First-principles data

Formula; Space group; Case; Functional; Remark; Result
Cu2O3; Fdd2, no. 43; O_i defect, Δμ from equilibrium with the host's decomposition products; r²SCAN with HSE06 band edges; -; formation energy with Fermi level in mid gap 1.71 eV
3C-SiC; -; Pt_i defect, under the most favorable growth conditions for the defect; r²SCAN with HSE06 band edges; further charges may be stable; "formation energy with Fermi level at valence band top (charge +3) 7.94 eV; formation energy with Fermi level at valence band top (charge +2) 7.33 eV; formation energy with Fermi level at valence band top (charge +1) 8.25 eV; formation energy with Fermi level at valence band top (charge 0) 9.61 eV"
Ba2NiWO6; Fm-3m; (100) surface, ending in half a plane of Ba over O, from the bulk band edges; r²SCAN+U; -; ionization energy 3.99 eV
MgCaGe(101) slab; Pnma, no. 62; terminated by CaGe over Ca, from the bulk band edges; r2SCAN; -; electron affinity 2.65 eV